DFT-r2SCAN predicts that rhombohedral barium cerium oxide in R-3c, No. 167 has a magnetization M of 0.00 Bohr magnetons per atom.
DFT-r2SCAN predicts that B2GeO6Ra in R-3, No. 148 has a magnetization M of 0.00 Bohr magnetons per atom.
DFT-r2SCAN predicts that LiLu2NO2 in P-3m1, No. 164 has a magnetization M of 0.00 Bohr magnetons per atom.
DFT-r2SCAN predicts that CaCu4Zn2 in I4/mmm, No. 139 has a magnetization M of 0.00 Bohr magnetons per atom.
DFT-r2SCAN predicts that In3Pb in Pm-3m has a magnetization M of 0.00 Bohr magnetons per atom.
DFT-r2SCAN predicts that LaRh2Si2 in I4/mmm, No. 139 has a magnetization M of 0.00 Bohr magnetons per atom.
r2SCAN+rVV10 predicts that zinc hydroxide fluoride in R3m, No. 160 has a magnetization M of 0.00 Bohr magnetons per atom.
r2SCAN+rVV10 gives AuBr3K in C2/m, No. 12 a magnetization M of 0.00 Bohr magnetons per atom.
DFT-r2SCAN gives As3Lu2O12Rb3 in C2/c, No. 15 a magnetization M of 0.00 Bohr magnetons per atom.
DFT-PBE gives AuMgSn in Pnma, No. 62 a magnetization M of 0.00 Bohr magnetons per atom.
DFT-r2SCAN predicts that B3Ir2Lu3Ni4 in C222, No. 21 has a magnetization M of 0.00 Bohr magnetons per atom.
HSE06+D3 predicts that BrIPd in P21, No. 4 has a magnetization M of 0.00 Bohr magnetons per atom.
r2SCAN+rVV10 predicts that Cs2Ga18Se19 in P-6 has a magnetization M of 0.00 Bohr magnetons per atom.
r2SCAN+rVV10 gives Cl2O4Zn5 in P-4m2, No. 115 a magnetization M of 0.00 Bohr magnetons per atom.
r2SCAN+rVV10 gives Hf8O32Si7Ti in I-42m, No. 121 a magnetization M of 0.00 Bohr magnetons per atom.
r2SCAN+rVV10 predicts that BiSe2Ta in P-6m2, No. 187 has a magnetization M of 0.00 Bohr magnetons per atom.